compound & symmetry & system & functional & remark & result \\
\hline
AgCdInS$_{3}$ & Cm, no. 8 & - & ensemble Monte Carlo (on r2SCAN's valleys corrected by HSE06) & - & electron ⟨v⟩ over the first 50 nm travelled at F = 100 kV/cm 2.99 10⁷ cm/s; electron v$_{d}$ (100 kV/cm) 1.32 10⁷ cm/s \\
SrZn$_{2}$O$_{3}$ & Cmc2$_{1}$, no. 36 & bands: hse06, direction: fastest, kelvin: 300, field: 100, length: 50 & ensemble Monte Carlo (on r2SCAN's valleys corrected by HSE06) & - & electron ⟨v⟩ over the first 50 nm travelled at F = 100 kV/cm 0.93 10⁷ cm/s; longitudinal electron mobility (∥ E, Monte Carlo) 160 cm² V⁻¹ s⁻¹ \\
HgBeSe$_{2}$ & I$\bar{4}$2d, no. 122 & bands: hse06, direction: fastest, kelvin: 300, field: 100, length: 50 & ensemble Monte Carlo (on r2SCAN's valleys corrected by HSE06) & - & electron ⟨v⟩ over the first 50 nm travelled at F = 100 kV/cm 2.67 10⁷ cm/s; longitudinal electron mobility (∥ E, Monte Carlo) 500 cm² V⁻¹ s⁻¹ \\
ordered Mg$_{0.5}$Cd$_{0.5}$Te & P$\bar{4}$m2, no. 115 & - & ensemble Monte Carlo (on r2SCAN's valleys corrected by HSE06) & - & electron ⟨v⟩ over the first 50 nm travelled at F = 100 kV/cm 2.99 10⁷ cm/s; electron v$_{d}$ (100 kV/cm) 0.87 10⁷ cm/s \\
BaYCuSe3 & Cmcm & - & ensemble Monte Carlo (on r2SCAN's valleys corrected by HSE06) & - & electron ⟨v⟩ over the first 50 nm travelled at F = 100 kV/cm 0.78 10⁷ cm/s; electron v$_{d}$ (100 kV/cm) 0.87 10⁷ cm/s \\
cubic zinc(II) selenide & - & bands: hse06, direction: fastest, kelvin: 300, field: 100, length: 50 & ensemble Monte Carlo (on r2SCAN's valleys corrected by HSE06) & - & electron ⟨v⟩ over the first 50 nm travelled at F = 100 kV/cm 3.42 10⁷ cm/s; longitudinal electron mobility (∥ E, Monte Carlo) 870 cm² V⁻¹ s⁻¹ \\
orthorhombic MgSiN2 & Pna21 & - & ensemble Monte Carlo (on r2SCAN's valleys corrected by HSE06) & - & electron ⟨v⟩ over the first 50 nm travelled at F = 100 kV/cm 1.35 10⁷ cm/s; electron v$_{d}$ (100 kV/cm) 1.44 10⁷ cm/s \\
chalcopyrite copper aluminum sulfide & - & bands: hse06, direction: fastest, kelvin: 300, field: 100, length: 50, height: 0.83 & ensemble Monte Carlo (on r2SCAN's valleys corrected by HSE06, with an input set by hand) & with an input chosen by hand & electron ⟨v⟩ over the first 50 nm travelled at F = 100 kV/cm 1.49 10⁷ cm/s; longitudinal electron mobility (∥ E, Monte Carlo) 450 cm² V⁻¹ s⁻¹ \\